trigonal PdAu$_2$Cu$_4$Sn$_5$ (#156) by PBEsol -> DOS within ~0.4 eV of E$_F$ 0.410 states/eV per atom
monoclinic Ta$_2$NbSbO$_{10}$ (#8), N at the O position (site 2 of 8), 10% N doping by LDA -> M$_{tot}$ per cell 1 μB, largest on-site spin moment 0.571 μB